First-principles data

Compound; System; Theory; Remark; Result
amorphous Ga2O3; reaction Ga-O + HCl → Ga-Cl + H-O of one molecule with one Ga-O bond, at one 2.03 Å bond picked for a low transition state, with the attacked Ga bonded to 5 O, and the leaving O to 4 Ga at angles of 92°, 94° and 138° to the bond; PBE0-D3(BJ) on r2SCAN+rVV10 geometries; "a learned potential made the glass; the molecule splits at another bond first"; computed Γ-point band gap of the product supercell 4.03 eV
hydrogenated amorphous silicon carbonitride (SiCN:H) with 21% H (modelled as Si46N32C26H28); reaction Si-N + HCl → Si-Cl + H-N of one molecule with one Si-N bond, at one 1.79 Å bond picked for a low product, with the attacked Si bonded to 1 H and 3 N, and the leaving N to 3 Si at angles of 89° and 120° to the bond; PBE0-D3(BJ) on r2SCAN+rVV10 geometries; "the glass is a bond-switching model; this glass's gap and easiest reactions may be those of defects; the highest of 2 saddles"; computed Eg (Γ point, TS) 3.12 eV